Computed values

InGaZnO4 in a low-density amorphous state at 5.53 g/cm³, Ga atom (bonded to 4 O; 3.79 Å from the defect) at an O vacancy (charge 0; the missing O was bonded to 1 Ga and 3 Zn; nearest metals Zn at 1.7 Å, Ga at 1.8 Å, Zn at 2.2 Å, Zn at 3.3 Å and Zn at 3.5 Å) | HSE06 on r2SCAN geometries (remark: such values missed their lab check; a learned potential made the glass) | C_Q (e²qQ/h) of ⁷¹Ga 12.5 MHz